DFT results

Task: estimate the rev-vdW-DF2 result for surface decomposition of C2H5* to C2H4* + H* on the Si termination of TiSi2(111) in the C54 phase (remark: not checked against measurements).
Answer: reaction energy with each species adsorbed separately 0.37 eV

Q: What does rev-vdW-DF2 give for atomic H adsorbed on Rh(111) precovered with 9.9 O per nm² (1.01 nm² cell) (remark: the search may have missed a lower arrangement of the layer)?
A: The total net Bader charge summed over the adsorbate atoms is -0.09 e, the ΔWF on adsorption is -0.03 eV and the upper end of the adsorbate's harmonic vibrational spectrum is 1186 cm-1.

Q: What does HSE06 give for amorphous InGaZnO4 containing an O_i defect (at a site where it rests at charge 0 as a peroxide ion, with O bonded to Ga at 1.98 Å, Zn at 2.23 Å, In at 2.25 Å, and O bonded to Ga at 1.97 Å, Zn at 2.43 Å) (remark: a learned potential made the glass; not checked against measurements, and a related check on crystals missed; the RPA puts such levels lower in energy; one site in one model)?
A: The (0/2-) charge transition level below the CBM is 1.35 eV.

Q: What does HSE06 on r2SCAN geometries give for an O atom (of a hydroxyl; neighbours Zn at 2.04 Å (which has 4 O), Zn at 2.12 Å (4 O), Zn at 2.21 Å (5 O); H at 0.972 Å; 0.97 Å from the defect) at interstitial H (charge -1; as a hydroxyl; nearest metals Zn at 2.4 Å, Zn at 2.6 Å, Zn at 2.7 Å, Zn at 2.7 Å and Zn at 2.9 Å) in amorphous InZnO_x (In/Zn = 1/1) (remark: such values missed their lab check; a learned potential made the glass; it may ionize in a larger cell; metals trap two of the electrons, and in HSE06 such forms are almost never as stable as charge +1; includes a lasting rearrangement of the glass)?
A: The ¹⁷O NMR quadrupolar coupling parameter C_Q is -5.93 MHz and the ηQ is 0.77.

Q: What does ωB97M-V//ωB97X-D3(BJ) give for gaseous SnCl3(NH2) (name: amidotrichlorotin)?
A: The N 2p character of the orbital vacated on vertical ionization is 83 %, the Cl 3p character of the orbital vacated on vertical ionization is 12 % and the r.m.s. radius of the orbital that loses an electron on vertical ionisation is 1.6 Å.

Task: estimate the HSE06 (partly with r2SCAN force constants) + T-matrix and Boltzmann transport result for Cd on Zn's site in wurtzite ZnO (P63mc) (neutral, 1e20 defects/cm³) (remark: the same calculation in r2SCAN missed its lab check; the longest shear waves are probably too slow).
Answer: average inverse relaxation time for phonon-defect scattering at 0.5 THz 0.019 ns⁻¹ and average inverse relaxation time for phonon-defect scattering at 1 THz 0.36 ns⁻¹

Q: What does HSE06 on r2SCAN geometries give for an O atom (bonded to 1 In, 1 Ga and 1 Zn at 1.82 to 2.17 Å) in amorphous In-Ga-Zn oxide (In:Ga:Zn = 1:3:2) (defect-free, quenched sample 1) (remark: such values missed their lab check; a learned potential made the glass)?
A: The ¹⁷O NMR quadrupolar coupling parameter C_Q is 5.55 MHz.

Q: What does rev-vdW-DF2 give for decomposition of adsorbed CH3N(CH)NH2 to adsorbed CH3NCH and adsorbed NH2 on the Co(0001) surface (remark: this method missed its lab check)?
A: The activation energy from the adsorbed reactant is 0.43 eV.